First-principles data

C on Si's site near the interface of SiO2 on 4H-SiC(11-20), 6.8 Å into the 4H-SiC from interface 1, at a site bonded to 4 C by r2SCAN (remark: one site in one model; shallow levels aren't counted) -> stable charge across the gap of 4H-SiC 0.00 e